Calculated properties

FeLaO$_4$ [I4$_1$/amd] was studied in r2SCAN+U, where its 300 K effective density of valence-band states N$_V$ equals 2.9e+19 cm⁻³, its energy separation to the next valence band of the same spin equals 0.59 eV and its ΔE to VB top of opposite spin equals 1.05 eV.

C$_{12}$H$_8$Cl$_2$CoN$_4$S$_2$ [P$\bar{1}$] was studied in r2SCAN+rVV10, where its 300 K effective density of valence-band states N$_V$ equals 3.2e+20 cm⁻³, its energy separation to the next valence band of the same spin equals 0.30 eV and its ΔE to VB top of opposite spin equals 0.33 eV.

Within r2SCAN+rVV10, LaPu$_2$Rb$_3$S$_6$ [C2/m] is found to have a 300 K effective density of valence-band states N$_V$ of 2.6e+20 cm⁻³, an energy separation to the next valence band of the same spin of 0.00 eV and a ΔE to VB top of opposite spin of 1.70 eV.

Within r2SCAN+U, MnO$_6$Po$_2$ [P2$_1$/c] is found to have a 300 K effective density of valence-band states N$_V$ of 1.1e+20 cm⁻³, an energy separation to the next valence band of the same spin of 0.00 eV and a ΔE to VB top of opposite spin of 0.24 eV.

Br$_5$LiPu [C2/c] was studied in r2SCAN+rVV10, where its 300 K effective density of valence-band states N$_V$ equals 2.5e+20 cm⁻³, its energy separation to the next valence band of the same spin equals 0.00 eV and its ΔE to VB top of opposite spin equals 0.29 eV.

Within r²SCAN, EuGe$_2$KO$_6$ [C2/c] is found to have a 300 K effective density of valence-band states N$_V$ of 6.8e+20 cm⁻³, an energy separation to the next valence band of the same spin of 0.00 eV and a ΔE to VB top of opposite spin of 0.64 eV.

Within r²SCAN, INiO$_6$Sr [C2] is found to have a 300 K effective density of valence-band states N$_V$ of 2.8e+20 cm⁻³, an energy separation to the next valence band of the same spin of 0.92 eV and a ΔE to VB top of opposite spin of 0.64 eV.

AcNpRb$_2$Se$_4$ [P2/m] was studied in r2SCAN+rVV10, where its 300 K effective density of valence-band states N$_V$ equals 3.1e+19 cm⁻³, its energy separation to the next valence band of the same spin equals 0.17 eV and its ΔE to VB top of opposite spin equals 1.61 eV.

Gd$_4$O$_7$S$_3$Si$_2$ [I4$_1$/amd] was studied in r²SCAN, where its 300 K effective density of valence-band states N$_V$ equals 2.5e+20 cm⁻³, its energy separation to the next valence band of the same spin equals 0.00 eV and its ΔE to VB top of opposite spin equals 0.01 eV.

Within r²SCAN, BaIrTeO6 [P312] is found to have a 300 K effective density of valence-band states N$_V$ of 2.9e+20 cm⁻³, an energy separation to the next valence band of the same spin of 0.00 eV and a ΔE to VB top of opposite spin of 0.22 eV.

rubidium manganate [Pnma] was studied in r2SCAN+U, where its 300 K effective density of valence-band states N$_V$ equals 2e+20 cm⁻³, its energy separation to the next valence band of the same spin equals 0.00 eV and its ΔE to VB top of opposite spin equals 1.57 eV.

Be$_2$Eu$_2$O$_7$Si [P$\bar{4}$2$_1$m] was studied in r²SCAN, where its 300 K effective density of valence-band states N$_V$ equals 6.4e+19 cm⁻³, its energy separation to the next valence band of the same spin equals 0.15 eV and its ΔE to VB top of opposite spin equals 0.67 eV.

Cl$_8$H$_2$PtRb [P$\bar{1}$] was studied in r2SCAN+rVV10, where its 300 K effective density of valence-band states N$_V$ equals 4e+20 cm⁻³, its energy separation to the next valence band of the same spin equals 0.00 eV and its ΔE to VB top of opposite spin equals 0.01 eV.

Within r2SCAN+U+rVV10, In3CrCl6 [R-3c] is found to have a 300 K effective density of valence-band states N$_V$ of 8.1e+19 cm⁻³, an energy separation to the next valence band of the same spin of 0.11 eV and a ΔE to VB top of opposite spin of 0.00 eV.

Within r2SCAN+U, Ba$_8$CoO$_{32}$Si$_8$Ti$_3$ [P4] is found to have a 300 K effective density of valence-band states N$_V$ of 1.1e+20 cm⁻³, an energy separation to the next valence band of the same spin of 0.03 eV and a ΔE to VB top of opposite spin of 0.07 eV.

Within r2SCAN+U, GdYCr2O8 [I-4m2] is found to have a 300 K effective density of valence-band states N$_V$ of 1.5e+20 cm⁻³, an energy separation to the next valence band of the same spin of 0.05 eV and a ΔE to VB top of opposite spin of 2.19 eV.

Cl$_6$CrNaV [P$\bar{3}$1c] was studied in r2SCAN+U, where its 300 K effective density of valence-band states N$_V$ equals 2.5e+21 cm⁻³, its energy separation to the next valence band of the same spin equals 0.00 eV and its ΔE to VB top of opposite spin equals 2.16 eV.

Within r²SCAN, EuPdSbO6 [P-31c] is found to have a 300 K effective density of valence-band states N$_V$ of 2.1e+20 cm⁻³, an energy separation to the next valence band of the same spin of 0.00 eV and a ΔE to VB top of opposite spin of 0.18 eV.

Within r²SCAN, Gd2O3 [Ia-3] is found to have a 300 K effective density of valence-band states N$_V$ of 2e+20 cm⁻³, an energy separation to the next valence band of the same spin of 0.00 eV and a ΔE to VB top of opposite spin of 0.05 eV.

Within r2SCAN+U, Al$_2$CeLaO$_6$ [P4/mmm] is found to have a 300 K effective density of valence-band states N$_V$ of 8.8e+20 cm⁻³, an energy separation to the next valence band of the same spin of 1.92 eV and a ΔE to VB top of opposite spin of 1.98 eV.

Within r2SCAN+U+rVV10, Co(AsF6)2 [P-1] is found to have a 300 K effective density of valence-band states N$_V$ of 3e+21 cm⁻³ and an energy separation to the next valence band of the same spin of 0.00 eV.

Within r2SCAN+U, NiO$_4$Ta [P2/c] is found to have a 300 K effective density of valence-band states N$_V$ of 1.1e+20 cm⁻³, an energy separation to the next valence band of the same spin of 0.21 eV and a ΔE to VB top of opposite spin of 0.24 eV.

Within r2SCAN+U, BaNiAtO6 [C2] is found to have a 300 K effective density of valence-band states N$_V$ of 2.1e+20 cm⁻³, an energy separation to the next valence band of the same spin of 0.76 eV and a ΔE to VB top of opposite spin of 0.61 eV.

Tl2InNpI6 [R3] was studied in r2SCAN+rVV10, where its 300 K effective density of valence-band states N$_V$ equals 1e+19 cm⁻³, its energy separation to the next valence band of the same spin equals 0.25 eV and its ΔE to VB top of opposite spin equals 0.39 eV.

CrGd$_2$O$_7$Sb [Imma] was studied in r2SCAN+U, where its 300 K effective density of valence-band states N$_V$ equals 2.9e+19 cm⁻³, its energy separation to the next valence band of the same spin equals 0.50 eV and its ΔE to VB top of opposite spin equals 1.52 eV.

Within r²SCAN, cesium sodium hexacyanoferrate(III) [P2$_1$/c] is found to have a 300 K effective density of valence-band states N$_V$ of 5.7e+20 cm⁻³, an energy separation to the next valence band of the same spin of 0.00 eV and a ΔE to VB top of opposite spin of 0.60 eV.

Within r²SCAN, EuO$_6$PaSr$_2$ [C2/m] is found to have a 300 K effective density of valence-band states N$_V$ of 4.1e+19 cm⁻³, an energy separation to the next valence band of the same spin of 0.24 eV and a ΔE to VB top of opposite spin of 0.75 eV.

Within r2SCAN+U+rVV10, Cl$_6$HgSbV [P312] is found to have a 300 K effective density of valence-band states N$_V$ of 1.9e+20 cm⁻³, an energy separation to the next valence band of the same spin of 0.13 eV and a ΔE to VB top of opposite spin of 0.07 eV.

Ce$_2$GaLiS$_5$ [Cmc2$_1$] was studied in r²SCAN, where its 300 K effective density of valence-band states N$_V$ equals 1.1e+21 cm⁻³, its energy separation to the next valence band of the same spin equals 0.00 eV and its ΔE to VB top of opposite spin equals 1.16 eV.

Co3OF5 [Cm] was studied in r2SCAN+U, where its 300 K effective density of valence-band states N$_V$ equals 8.3e+20 cm⁻³, its energy separation to the next valence band of the same spin equals 0.08 eV and its ΔE to VB top of opposite spin equals 0.19 eV.

LaCm(PO$_4$)$_2$ [I$\bar{4}$m2] was studied in r²SCAN, where its 300 K effective density of valence-band states N$_V$ equals 1e+21 cm⁻³, its energy separation to the next valence band of the same spin equals 0.00 eV and its ΔE to VB top of opposite spin equals 0.43 eV.

Within r2SCAN+U+rVV10, C12H18Mn3N4O18 [P-1] is found to have a 300 K effective density of valence-band states N$_V$ of 3.5e+20 cm⁻³, an energy separation to the next valence band of the same spin of 0.58 eV and a ΔE to VB top of opposite spin of 0.30 eV.